Computed values

Within r²SCAN, an Cu atom inserted into amorphous ZrSiO₄ (q = +1 e, Fermi level in mid-gap, arithmetic mean over the global-minimum sites of the cells) (remark: not checked against measurements; a learned potential made the glass) is found to have an E_sol (ref. bulk Cu) of 0.31 eV and an insertion energy relative to an isolated Cu atom of -3.59 eV.
One CH4 molecule in a-C:H with 36 at.% H (modeled as C₉₆H₅₄) (lowest-energy site in one cell, centered 2.8 Å from the nearest atom of the pristine glass, shortest H–H contact 2.33 Å) was studied in rev-vdW-DF2 on r²SCAN+rVV10 geometries (remark: not checked against measurements; the glass is a bond-switching model), where its solution energy E_sol (gas-phase reference, negative = bound) equals -0.43 eV.
Within r²SCAN, interstitial B in TiAl in P4/mmm (most stable site, B next to 2 Al and 4 Ti, B taken from α-rhombohedral B) (remark: not checked against measurements; run without spin, though r2SCAN would give the crystal moments) is found to have a dissolution energy neglecting zero-point vibrations of 0.08 eV.
One Kr atom in a-SiN:H with 20 at.% H (Si₄₄N₆₂H₂₆ model) (lowest-energy site in one cell, centered 0.73 Å from the nearest atom of the pristine glass, shortest contact Kr–H 2.29 Å) was studied in PBE0-D3(BJ) on r²SCAN+rVV10 geometries (remark: not checked against measurements; the glass is a bond-switching model), where its solution energy E_sol (gas-phase reference, negative = bound) equals 0.38 eV.
Within RPBE on rescaled r²SCAN geometries, fluorine trapped by the iridium vacancy in intermetallic IrAl in Pm-3m (F coordinated by 6 Al, vacancy formation energy included, F from HF releasing H₂, removed Ir referenced to elemental Ir) (remark: not checked against measurements; the real crystal is probably full of vacancies, unlike this ideal one) is found to have a dissolution energy neglecting zero-point vibrations of 2.03 eV and a solution energy E_sol with r²SCAN ZPE of 1.96 eV.
Within DD-PBE0 on r²SCAN geometries, an Cu atom inserted into amorphous Ga₂O₃ (q = +2 e, Fermi level in mid-gap, arithmetic mean over the global-minimum sites of the cells) (remark: not checked against measurements; a learned potential made the glass; the glass settled further in some cells) is found to have an insertion energy relative to an isolated Cu atom of -4.75 eV.
Interstitial Cu (Cuᵢ) in molybdenum mononitride in Pnma was studied in PBEsol on r²SCAN geometries (remark: not checked against measurements; the perfect host can distort, which makes this less sure), where its dissolution energy of Cu, referenced to bulk Cu equals 6.39 eV.
Within RPBE on r²SCAN geometries, a Cu substitutional on P (Cu_P) in molybdenum monophosphide in P-6m2 (remark: not checked against measurements) is found to have an E_sol(Cu), μ_Cu = E_bulk(Cu), μ_P = E_bulk(P) of 2.43 eV.
Within r²SCAN, interstitial Ru (Ruᵢ) in tungsten silicide in I4/mmm (remark: not checked against measurements; may not be converged with the cell's size) is found to have a dissolution energy of Ru, referenced to bulk Ru of 5.49 eV.
A Sn substitutional on N (Sn_N) in TiAlN₂ (titanium aluminum nitride) in I4₁/amd (atomically ordered alloy) was studied in optB86b-vdW on r²SCAN geometries (remark: not checked against measurements), where its solution energy of Sn relative to bulk Sn and N₂ equals 13.22 eV.
Within PBEsol on rescaled RPBE geometries, N trapped at a vacancy in Co in Fm-3m (ferromagnetic, N next to 5 Co, including the vacancy's formation, N taken from NH3 with release of H2) (remark: not checked against measurements) is found to have a dissolution energy neglecting zero-point vibrations of 2.53 eV and a dissolution energy with RPBE zero-point correction of 2.12 eV.
Within optB86b-vdW on r²SCAN geometries, interstitial Cu (Cuᵢ) in molybdenum hemicarbide in Pbcn (remark: not checked against measurements) is found to have a dissolution energy of Cu, referenced to bulk Cu of 3.77 eV.
Within r²SCAN, F trapped at a vacancy in Ru in P63/mmc (F next to 3 Ru, including the vacancy's formation, F taken from HF with release of H2) (remark: not checked against measurements) is found to have a dissolution energy neglecting zero-point vibrations of 4.50 eV and a ZPE-corrected solution energy of 4.43 eV.
One NH3 molecule in carbon-doped oxide (SiCOH) with one CH3 per Si (amorphous Si₂₂C₂₂O₃₃H₆₆ model) (lowest-energy site in one cell, centered 2.37 Å from the nearest atom of the pristine glass, shortest contact H–O 2.27 Å) was studied in PBE0-D3(BJ) on r²SCAN+rVV10 geometries (remark: not checked against measurements; the glass is a bond-switching model), where its solution energy E_sol (gas-phase reference, negative = bound) equals -0.38 eV.
Within RPBE on rescaled r²SCAN geometries, interstitial He (Heᵢ) in ruthenium monoaluminide in Pm-3m (most favorable site, He coordination: 2 Ru + 4 Al, reference state: He(g)) (remark: not checked against measurements) is found to have a dissolution energy neglecting zero-point vibrations of 4.70 eV and a solution energy E_sol with r²SCAN ZPE of 4.80 eV.
Within r²SCAN+rVV10 on rescaled r²SCAN geometries, helium trapped by the titanium vacancy in titanium mononitride in Fm-3m (He with 6 N in its coordination shell, energy to create the vacancy included, uptake from He gas, Ti removed to a pure Ti reservoir) (remark: not checked against measurements) is found to have a dissolution energy neglecting zero-point vibrations of 4.27 eV and a solution energy E_sol with r²SCAN ZPE of 4.38 eV.
Within r²SCAN+rVV10 on rescaled r²SCAN geometries, interstitial N (Nᵢ) in tantalum monocarbide in Fm-3m (energetically preferred site, N with 1 neighboring C, referenced to N₂ gas) (remark: not checked against measurements) is found to have a dissolution energy neglecting zero-point vibrations of 3.81 eV and a solution energy E_sol with r²SCAN ZPE of 3.87 eV.
Within r²SCAN, an Al substitutional on N (Al_N) in dimolybdenum nitride in I4₁/amd (remark: not checked against measurements; the host's order may not be its lowest; the perfect host can distort, which makes this less sure) is found to have a solution energy of Al relative to bulk Al and N₂ of 5.53 eV.
Within r²SCAN, interstitial I (Iᵢ) in metallic rhodium in Fm-3m (energetically preferred site, I with 6 neighboring Rh, referenced to I2 gas) (remark: not checked against measurements; the small cell strains the interstitial, raising its energy) is found to have a dissolution energy neglecting zero-point vibrations of 8.39 eV and a ZPE-corrected solution energy of 8.43 eV.
One H2O molecule in HfAl₂O₅ in non-crystalline form (lowest-energy site in one cell, centered 2.1 Å from the nearest atom of the pristine glass, shortest contact H–O 1.38 Å) was studied in r²SCAN+rVV10 (remark: not checked against measurements; a learned potential made the glass; bonds of the glass change; for the intact gas, which may also react with the glass), where its solution energy E_sol (gas-phase reference, negative = bound) equals -0.47 eV and its zero-point energy correction to the solution energy equals 0.12 eV.
Within r²SCAN on r²SCAN+rVV10 geometries, one He atom in fluorinated silicate glass (SiOF) containing 7 at.% F (Si₃₆F₈O₆₈ cell) (lowest-energy site in one cell, centered 3.12 Å from the nearest atom of the pristine glass, shortest contact He–O 3.14 Å) (remark: not checked against measurements; the glass is a bond-switching model) is found to have a solution energy E_sol (gas-phase reference, negative = bound) of -0.01 eV.
Within PBE0-D3(BJ) on r²SCAN+rVV10 geometries, one H2O molecule in InGaZnO₄ in non-crystalline form (lowest-energy site in one cell, centered 2.05 Å from the nearest atom of the pristine glass, shortest contact H–O 1.31 Å) (remark: not checked against measurements; a learned potential made the glass; bonds of the glass change; for the intact gas, which may also react with the glass) is found to have a solution energy E_sol (gas-phase reference, negative = bound) of -0.26 eV.
Within PBEsol on r²SCAN geometries, an extra Zn atom in porous organosilicate glass (SiCOH) with two methyl groups to three Si (q = +1 e, Fermi level in mid-gap, arithmetic mean over the global-minimum sites of the cells) (remark: not checked against measurements; the glass is a bond-switching model) is found to have an E_sol (ref. bulk Zn) of 2.63 eV and an insertion energy relative to an isolated Zn atom of 1.05 eV.
One Xe atom in threefold-coordinated (sp²) amorphous BN (lowest-energy site in one cell, centered 3.12 Å from the nearest atom of the pristine glass, shortest contact Xe–B 3.16 Å) was studied in r²SCAN+rVV10 (remark: not checked against measurements; the glass is a bond-switching model), where its solution energy E_sol (gas-phase reference, negative = bound) equals -0.14 eV and its zero-point energy correction to the solution energy equals 0.01 eV.